With transition-state theory on RPBE//r2SCAN+rVV10, we obtain for the reaction Zn (adatom) + Al (top layer) → Zn (top layer) + Al (adatom) (an adatom's exchange into the top layer) on clean AlN(10-10) (1.23 nm² cell) (remark: not checked against measurements) a log10 of the rate constant of crossing the barrier in s⁻¹ (1100 °C) of 4.8, a log10 of the rate constant of crossing the barrier in s⁻¹ (1350 °C) of 6.0 and a log10 of the rate constant of crossing the barrier in s⁻¹ (1600 °C) of 7.0.

Calculations on gaseous WBr5⁻ (triplet, anion of: tungsten pentabromide) with ωB97X-D3(BJ) yield a zero-point energy of 0.112 eV, a lowest harmonic wavenumber of 47 cm-1 and a highest harmonic wavenumber of 284 cm-1.

With LAK on r2SCAN geometries, we obtain for an O atom (bonded to 1 In and 3 Zn; 3.70 Å from the defect) at an O vacancy (charge 0; the missing O was bonded to 2 Ga and 1 Zn; nearest metals Ga at 2.1 Å, Ga at 2.4 Å, Zn at 2.6 Å, In at 3.6 Å and In at 3.6 Å) in low-density non-crystalline InGaZnO4 (mass density 4.75 g/cm³) (remark: such values missed their lab check; a learned potential made the glass) a quadrupole coupling C_Q of ¹⁷O of 3.41 MHz.

Calculations on the gas-phase dissociative electron attachment e⁻ + Te(OMe)2 → Te(OMe)⁻ + OCH3 with ωB97M-V//ωB97X-D3(BJ) (remark: not checked against measurements) yield a thermochemical threshold energy at 0 K of 0.42 eV.

With optB88-vdW//rev-vdW-DF2, we obtain for cyclo-C(CHCH)CH(O)CHCHCHCH adsorbed on Ru(10-11) (remark: the same calculation in rev-vdW-DF2 missed its lab check) a formation energy (against CH4(g), H2O(g) and H2(g)) of 6.15 eV.

With scalar-relativistic ωB97M-V, we obtain for a two-atom system of uncharged N and Tc in free space (most stable electronic state found, E = 0 for the dissociated atoms) (remark: not checked against measurements) an interaction energy (1 Å apart) of 28.73 eV, an interaction energy (1.1 Å apart) of 13.17 eV, an interaction energy (1.2 Å apart) of 4.150 eV, an interaction energy (1.3 Å apart) of -0.911 eV and an interaction energy (1.4 Å apart) of -3.530 eV.

Calculations on Al_ad on Al-terminated OsAl(111) (CsCl type) (unreconstructed surface, lowest-energy termination) with PBEsol (remark: the same calculation in r2SCAN missed its lab check on pure metals' adatoms; this ideal face wouldn't be stable in equilibrium) yield a migration barrier of 0.93 eV.

Calculations on the reaction Ge2H6 → Ge2H5* + H* (with the H going to the surface's O, opening one of the surface's Si-O bonds) on dehydrated a-SiO2 (1.4 free OH nm⁻², strained and exposed Si) (1.45 nm² of surface per supercell) with HSE06-D3(BJ)//r2SCAN+rVV10 (remark: r2SCAN+rVV10 missed its lab check on barriers; one patch of a glass that a learned potential made; the slab has a lower form) yield an activation barrier (from the adsorbed state) of 1.39 eV and a transition-state energy (relative to the separated reactants) of 0.70 eV.